Task: estimate the LC-ωPBE-D3(BJ)/SMD//B3LYP-D4 result for HF-induced Si–Si bond scission in the silicon model cluster Si(OH)3–SiH3 in the aqueous phase (3 further explicit waters, etchant at 1 mol/L, an alternative to the lowest path found, associative path) (remark: this method missed its lab check).
Answer: maximum Gibbs energy rise from the reactants or any minimum to a later transition state at 25 °C 95.3 kJ/mol

Q: What does PBE0-D3(BJ)//ωB97X-D3(BJ) give for the gas-phase dissociative electron attachment e⁻ + Rh(acac)(C2H4)2 → Rh(C2H4)2 + acac⁻ (acac: acetylacetonato) (remark: not checked against measurements)?
A: The 0 K thermochemical threshold energy is 0.93 eV.

Q: What does r2SCAN-D4//ωB97X-D3(BJ) give for dissociative electron attachment to gas-phase CH2FCF3 yielding CF3CH2⁻ + F (parent molecule: 1,1,1,2-tetrafluoroethane) (remark: not checked against measurements)?
A: The 0 K thermochemical threshold energy is 3.21 eV.

Q: What does RPBE on rescaled r2SCAN geometries give for a suspended (111)-oriented film, 0.81 nm in thickness, of rhodium silicide [P213] (12 atomic layers, unlike faces with the top one Rh-terminated and cut 0.81 Å above the next Si layer, 300 K, current along [10-1]) (remark: not checked against measurements; very sensitive to the Fermi level)?
A: The ballistic Landauer conductance per width is 2.63 G₀/nm, the Sharvin conductance per unit cross section GSh/A is 0.248 ×10¹⁵ S/m², the ballistic conductance per area normalized to the bulk value is 2.39 and the conductivity ratio σ/σ_bulk assuming equal, constant relaxation times is 1.18.

Task: estimate the HSE result for titanium at an interstitial site in wurtzite gallium(III) nitride [P63mc] (net spin 1 μB at charge +3 and 2 μB at charge +2) (remark: one vibration describes it poorly; from an extrapolated curve; such barriers missed their lab check, and real ones can be far lower).
Answer: classical electron trapping barrier from configuration-coordinate potential energy curves, defect charge +3 before capture 0.04 eV and classical hole-capture energy barrier from the crossing of the configuration-coordinate curves, initial charge +2 1.49 eV

Q: What does detailed balance with unit sticking on RPBE//rev-vdW-DF2 give for AlCl adsorbed on Al-terminated θ-CuAl2(001) (remark: the same calculation in rev-vdW-DF2 missed its lab check on binding energies)?
A: The lg(k_des/s⁻¹) at T = 200 °C is 2.5, the lg(k_des/s⁻¹) at T = 300 °C is 4.8 and the lg(k_des/s⁻¹) at T = 400 °C is 6.4.

Task: estimate the transition-state theory on rev-vdW-DF2//r2SCAN+rVV10 result for Mo(CO)6 adsorbed on clean Pt(111) surface (1.07 nm² cell) (remark: this method missed its lab check on desorption; a lower, reacted state exists; its electronic state is in doubt).
Answer: Arrhenius activation energy of molecular desorption at 250 °C 2.18 eV, log10 of the rate coefficient for molecular desorption in s⁻¹ at 150 °C -7.3, log10 of the rate coefficient for molecular desorption in s⁻¹ at 250 °C -2.3, log10 of the rate coefficient for molecular desorption in s⁻¹ at 350 °C 1.1 and log10 of the rate coefficient for molecular desorption in s⁻¹ at 450 °C 3.5

Task: estimate the PBEsol + a Boltzmann size-effect model result for B19 MoRh ((001) top surface, current along [010], single crystal with fully diffuse surfaces) (remark: not checked against measurements; its bulk resistivity comes from a calculation that missed its lab check; the lattice has imaginary phonons at 295 K in one or more functionals).
Answer: line resistivity at 295 K (5 nm CD, aspect ratio 1) 16.4 uOhm cm, line resistivity at 295 K (10 nm CD, aspect ratio 1) 13.3 uOhm cm and line resistivity at 295 K (20 nm CD, aspect ratio 1) 11.4 uOhm cm